Calculated properties

the reactant complex of the gas-phase reaction Al(CH3)3 + SiH3OH → Al(OSiH3)(CH3)2 + CH4, singlet; second reactant: a molecular model of a lone silanol, in its smallest model; surface modeled: silica; ωB97X-D3(BJ); length of the Al–C bond that is cleaved in the reaction 1.98 Å; MBO of the Al–C bond that breaks in the reaction 1.03; length of the H–O bond that is cleaved in the reaction 0.96 Å; MBO of the H–O bond that breaks in the reaction 0.91; Al–O distance (bond formed in the reaction) 2.03 Å; Mayer bond index of the Al-O bond that the reaction creates 0.39
product complex of the gas-phase reaction Al(CH3CH(CH3)O)(CH3)2 + Si(OH)(OSiH3)3 → Al(CH3CH(CH3)O)(CH3)(OH) + Si(CH3)(OSiH3)3, singlet; second reactant: a molecular model of a lone silanol; surface modeled: silica; ωB97X-D3(BJ); length of the Al–C bond that is cleaved in the reaction 3.43 Å; MBO of the Al–C bond that breaks in the reaction 0.03; length of the Si–O bond that is cleaved in the reaction 3.83 Å; MBO of the Si–O bond that breaks in the reaction 0.00; Al–O distance (bond formed in the reaction) 1.72 Å; Mayer bond index of the Al-O bond that the reaction creates 1.24
reaction AlH(CH$_3$)$_2$(g) + SiHCl$_3$(g) → AlH(SiCl$_3$)(CH$_3$)(g) + CH$_4$(g); ωB97X-D3(BJ); d(Al-C) for the reacting bond of reactant 1 1.95 Å; Al–C Mayer bond order in the first reactant (reacting bond) 1.06; Hirshfeld atomic charge on aluminum in reactant 1 0.55 e; d(H–Si) of the reacting bond in the second reactant 1.47 Å; Mayer bond order of the second reactant's reacting hydrogen–silicon bond 0.94
gaseous AlMe2(NMe2)⁻, doublet, anion of: (dimethylamido)dimethylaluminium; ωB97X-D3(BJ) (remark: the ion is at best metastable); central atom–ligand distance d(Al–C) 2.004 Å; distance between Al and N 1.855 Å; θ(C–Al–C) 113 degrees; θ(C–Al–N) 110 degrees